Computed values

AgCs2F5 [P4/mmm] / HSE06 / computed largest eigenvalue gap in the neighborhood of the Fermi level 3.732 eV / computed E_LUMO − E_HOMO 1.462 eV